First-principles data

harmonic transition-state theory on r²SCAN+rVV10//rev-vdW-DF2 run on Si2H6(ad) → SiH3SiH2(ad) + H(ad) on RuSi(110) (CsCl prototype, Ru/Si-terminated) with PF3 precoverage 3.1 nm⁻², slab area 0.97 × 10⁻¹⁴ cm² per cell (remark: the same calculation in rev-vdW-DF2 missed its lab check on clean surfaces' barriers) finished: log10 of the reaction probability per collision from the gas (300 °C, if the layer doesn't block it) = 0.0
DFT-HSE06 run on titanium on the aluminum site near the interface of a-Al2O3 on a-InGa3Zn2O8, 0.0 Å from interface 1 in a-InGa3Zn2O8, coordinated by 5 O (remark: one site in one model; one charge is only metastable; the glass itself may hold the carrier) finished: vertical level above valence band of amorphous InGa3Zn2O8 (charge 0 to +1) = 2.43 eV, relaxation energy after the vertical transition (charge 0 to +1) = 1.30 eV, mass-weighted displacement ΔQ between the charge states (+1/0) = 3.7 amu^½ Å
rev-vdW-DF2 run on α-cristobalite SiO2(101) surface with 4.9 single silanol groups per nm², band of the Si-O stretch of OH bonded to Si (mixed with the motion of the slab's own bonds; one mode per cell) at the reacting site after the step O-HfBr3* + H2S → O-HfBr2(SH)* + HBr (earlier: HfBr4 binds at O-H and loses Br as HBr), computational cell 1.6 nm² in area (remark: not checked against measurements; the product may have lower forms) finished: infrared intensity (per cell, field normal to the surface) = 43 km/mol
DFT-r2SCAN run on Te-doped InN (P63mc, 6.25% of N sites substituted, 2.0×10²¹ cm⁻³), neutral dopants on a regular lattice, r2SCAN cell of the dopant-free crystal, SOC off (remark: not checked against measurements) finished: band velocity relative to the undoped band's (corrected for the array's band folding, at the Fermi surface) = 0.98, spectral weight kept by the unfolded band (at the Fermi surface) = 79 %, share of the band on Te (at the Fermi surface) = 1.4 %, share of the band on the replaced atom before doping (at the Fermi surface) = 3.7 %
r²SCAN on HSE06 geometries run on HfZrO4 (space group Pc), Ti on Hf's site next to interstitial H, polar orthorhombic phase, Hf and Zr in alternate (001) planes, charge -2, spin 1/2, about C1 symmetry, nucleus: O with 1 Ti at 2.05 Å, 2 Zr at 2.06 to 2.09 Å and 1 H at 2.32 Å, 2.05 Å from the atom with the most spin finished: quadrupole coupling eQVzz/h of ¹⁷O = 1.23 MHz, net spin on the atom (in its Voronoi cell) = -0.007 electrons
DFT-HSE06 run on cubic Sc2O3, Zr–H defect pair (Zr_Sc–H_i), most stable configuration of each charge state (remark: the pair may not be bound; not checked against measurements) finished: change in formation energy at a hydrostatic volume change of -1.5% (charge +2, Fermi level at the valence band top) = 87 meV, change in formation energy at a hydrostatic volume change of +1.5% (charge +2, Fermi level at the valence band top) = -85 meV, change in formation energy at -2% biaxial strain in the (001) plane in the most favourable orientation (charge +2, Fermi level at the valence band top) = 177 meV, change in formation energy at +2% biaxial strain in the (001) plane in the most favourable orientation (charge +2, Fermi level at the valence band top) = 12 meV, change in formation energy at -1% strain under uniaxial stress along [110] in the most favourable orientation (charge +2, Fermi level at the valence band top) = 26 meV, change in formation energy at +1% strain under uniaxial stress along [110] in the most favourable orientation (charge +2, Fermi level at the valence band top) = -7 meV
LAK on r²SCAN geometries run on amorphous indium-gallium oxide (1:1 In:Ga), Ga atom (with a share of the trapped electrons; neighbours O at 1.91, 1.95 and 2.02 Å; nearest metal In at 2.67 Å; 4.46 Å from the defect) at interstitial H (charge -1; as a hydroxyl; nearest metals Ga at 2.3 Å, Ga at 2.5 Å, In at 2.5 Å, In at 3.2 Å and In at 3.2 Å) (remark: such values missed their lab check; a learned potential made the glass; metals trap two of the electrons, and in HSE06 such forms are almost never as stable as charge +1; includes a lasting rearrangement of the glass) finished: quadrupole coupling C_Q of ⁷¹Ga = -23.3 MHz, field-gradient asymmetry η = 0.81
harmonic transition-state theory on rev-vdW-DF2 run on reaction Cu(hfac)2* → Cu(hfac)* + hfac* on Al-terminated θ-CuAl2(001) precovered with 21.9 Cu per nm², 1.83 nm² cell, hfac: hexafluoroacetylacetonate (remark: this method missed its lab check on clean surfaces' barriers; the surface itself rearranges; counts from the reactant's rearranged layer; the layer is metastable; only an estimate, as no saddle converged; may be too fast, as any rise to the separated fragments isn't counted) finished: log10 of the reaction probability per collision from the gas (300 °C) = 0.0
ωB97M-V//ωB97X-D3(BJ) run on gas-phase protolysis Pt(CH3)2(cod) + (CH3)2NNH2 → Pt(CH3N(CH3)NH)(CH3)(cod) + CH4, cod: 1,5-cyclooctadiene finished: Eckart tunneling factor at the highest transition state (100 °C) = 9.5, Eckart tunneling factor at the highest transition state (200 °C) = 3.2, Eckart tunneling factor at the highest transition state (300 °C) = 2.1, Eckart tunneling factor at the highest transition state (400 °C) = 1.7
DFT-r2SCAN run on GaN (space group P63mc), ordered substitutional alloy with Si occupying 1/8 of the Ga sites, wurtzite, charge-neutral Ga7SiN8 supercell, space group P3m1, uniaxial tension along [0001], other stress components relaxed finished: transverse strain (perpendicular to the load and to [2-1-10], at 12.5% tensile strain) = -2.0 %, transverse strain (perpendicular to the load and to [2-1-10], at 13.1% tensile strain) = -2.0 %, transverse strain (perpendicular to the load and to [2-1-10], at 13.8% tensile strain) = -2.1 %, transverse strain (perpendicular to the load and to [2-1-10], at 15% tensile strain) = -2.0 %
optB88-vdW//rev-vdW-DF2 run on the reaction SiH2Cl2* → SiHCl2* + H* on Si-terminated NbSi2(10-12) precovered with 16.3 F per nm², 1.53 nm² cell (remark: the same calculation in rev-vdW-DF2 missed its lab check on clean surfaces' barriers; the layer has a lower arrangement that the search missed; the surface itself rearranges; counts from the reactant's rearranged layer; may include a further rebuilding of the surface; no saddle, and the path may rise further) finished: energy of the proposed path's top relative to the gas-phase reactant = 0.80 eV
RPBE run on N diffusion along the coincidence interface of Rh(111) with N-terminated wurtzite AlN(000-1), 4:3 surface unit cells, twist angle 30°, in-plane strain in AlN of -0.1% and -0.1% (remark: the same calculation in r2SCAN missed its lab check; an idealized interface) finished: energy of the substitutional N above the most stable state of N there = 0.00 eV, energy of the interstitial N above the most stable state of N there = 0.20 eV
HSE06-D3(BJ)//r²SCAN+rVV10 run on pristine bixbyite In2O3(111), etch step *InCl + HCl(g) → *InCl-Cl + H (on 1 O) (HCl splitting its H-Cl bond; once the site has reacted with 1 HCl), simulation box with 1.78 nm² in-plane area (remark: not checked against measurements) finished: adsorption energy before reaction (negative if bound) = -0.39 eV
rev-vdW-DF2 run on bare RuAl(110), ordered monolayer of the phosphonic acid C11H25O4P (R-PO(OH)2 → RPO3H* + ½ H2, R = 11-hydroxyundecyl), 3.99 molecules per nm², 1 per cell (remark: not checked against measurements; r2SCAN+rVV10's magnetism here may be an artefact) finished: reaction energy per molecule (from the uncoated surface and the gas, negative if favourable) = -2.82 eV, reaction energy per area (from the uncoated surface and the gas, negative if favourable) = -11.3 eV/nm², work function of the uncoated surface = 4.95 eV
DFT-PBEsol run on single W adatom on the Ti(0001) surface (remark: the program warned about an electronic state; functionals disagree on its spin) finished: distance to the nearest Ti atom (at its lowest site) = 2.38 Å, height above the clean surface's outermost atom (at its lowest site) = 1.54 Å, magnitude of its Hirshfeld spin moment (at its lowest site) = 0.01 μB
r²SCAN on r²SCAN+rVV10 geometries run on HfO2(001) (monoclinic, hydroxylated, bridging OH at 7.6 nm⁻²), Xe atom (no bond to the surface) of reacted XeF2 (split into Xe (with no bond to the surface) and 2 × F (on Hf)), θ = 0.95 nm⁻² (remark: other products may be lower) finished: Bader charge of Xe (ground state) = 0.01 e, Bader charge of Xe (with the core hole, counting its charge) = 0.96 e, adsorbate's gain of Bader electrons with the core hole (which overstates the charge transfer) = 0.08
binary-encounter-Bethe (BEB) theory on G0W0 levels//ωB97X-D3(BJ) run on gaseous Zr(OiPr)4, name: tetraisopropoxozirconium (remark: not checked against measurements) finished: peak total electron-impact ionization cross section = 47.6 Å², electron energy at the peak of the ionization cross section = 77 eV
r²SCAN + one-dimensional multiphonon theory with HSE06 coupling run on rutile SnO₂, Re replacing Sn, total magnetic moment 2 μB for q = +1 and 3 μB for q = 0 (remark: one charge would lose its carrier to a band; other routes probably dominate; depends on where the coupling is taken; such values missed their lab check badly, and real capture can be far faster) finished: direct multiphonon capture cross-section at 300 K (electron capture at charge +1) = 6e-22 cm²
DFT-HSE06 run on Zn4SeS3 (space group P-43m), Cr at an interstitial site (Cr_i), chemically ordered alloy (remark: a lower state may be missing; a further charge may be stable; this method missed its lab check) finished: highest stable charge = 2 e, lowest stable charge = 0.00 e
DFT-r2SCAN run on Mo (space group Im-3m), ordered substitutional alloy with Y occupying 1/16 of the Mo sites, neutral Mo15Y supercell, space group Pm-3m finished: mean lattice constant a (of the host's cell) = 3.182 Å
harmonic transition-state theory on optB88-vdW//rev-vdW-DF2 run on the reaction SiH(CH3)3* → SiH(CH3)2* + CH3* on Ir(111) precovered with 11.6 F per nm², 1.03 nm² cell (remark: the same calculation in rev-vdW-DF2 missed its lab check on clean surfaces' barriers; any barrier to entering the layer is left out; only an estimate, as no saddle converged; may be too fast, as any rise to the separated fragments isn't counted) finished: log10 of the reaction probability per collision from the gas (300 °C, if the layer doesn't block it) = 0.0
DD-PBE0 on HSE06 geometries run on AlN, Mg–Si defect pair (Mg_Al–Si_Al), charge +1, spin 1/2, about C1 symmetry, nucleus: Mg with 4 N at 1.98 to 2.24 Å, part of the defect, 2.24 Å from the atom with the most spin finished: quadrupole coupling eQVzz/h of ²⁵Mg = 21.5 MHz, net spin on the atom (in its Voronoi cell) = 0.024 electrons
DFT-r2SCAN run on amorphous gallium-zinc oxide (1:5 Ga:Zn), Zn atom (bonded to 4 O; 3.64 Å from the defect) at interstitial H (charge -1; as a hydroxyl; nearest metals Zn at 2.4 Å, Zn at 2.5 Å, Zn at 2.5 Å, Zn at 2.8 Å and Zn at 3.1 Å) (remark: not checked against measurements; a learned potential made the glass; it may ionize in a larger cell; metals trap two of the electrons, and in HSE06 such forms are almost never as stable as charge +1; without the cell's charged background, about 0.2 eV higher per unit of positive charge; with the core hole its sign may differ) finished: initial-state Zn 1s binding-energy shift (relative to its element's mean in the defect-free film) = -0.19 eV, initial-state Zn 1s binding-energy shift (relative to the same atom without the defect) = 0.13 eV
ωB97M-V/SMD//B3LYP-D4 with no outer waters run on aqueous conversion of [Zr(C5H8NO4)(OH)3(H2O)] (distorted octahedral, singlet, ligand bound by 2 carboxyl O, protonated at amine N) to [Zr(C5H7NO4)(OH)2(H2O)2] (pentagonal bipyramidal, singlet, ligand bound by 1 amine N and 2 carboxyl O), balanced by liquid water; ligand, in any protonation state: L-glutamate (remark: not checked against measurements) finished: standard Gibbs energy change at 25 °C = 5.3 kJ/mol